DFT results

When RbTl₂VF₆ (No. 14) is calculated with r2SCAN+U, the vanadium 3d occupation number per atom is 2.9, the V 3d-band center vs. VBM (occupied states) is -2.30 eV, the fluorine 2p occupation number per atom is 5.6 and the F 2p-band center vs. VBM (occupied states) is -4.62 eV.